DFT-PBEsol gives a (100) slab of NbMoSi<sub>4</sub> (Cmmm) (4.6 Å thin film) (remark: doubtful: it includes the strain energy of another functional's geometry) a surface energy of 2.21 J/m².